Calculated properties

## single Zn adatom on α-quartz SiO2(0001) with 9.7 geminal silanols per nm²
r2SCAN+rVV10 results
shortest distance to an H atom at the transition state of the lowest-barrier hop: 3.33 Å
adatom height at the transition state of the easiest hop, relative to the clean surface's outermost atom: 2.98 Å
q<sub>Bader</sub>(TS), lowest-barrier hop: 0.02 e
unsigned Hirshfeld spin moment of the adatom in the transition state for the easiest hop: 0.00 Bohr magnetons

## isolated Ag adatom on fully H-terminated diamond(111), one H per top C atom
r2SCAN+rVV10 results
distance to the closest H atom at the energetically most favorable site: 2.33 Å
elevation above the unadsorbed surface's outermost atom at the energetically lowest site: 1.91 Å
Bader charge at the preferred adsorption site: -0.03 e
size of the adatom's Hirshfeld spin moment at its lowest-energy binding site: 0.79 Bohr magnetons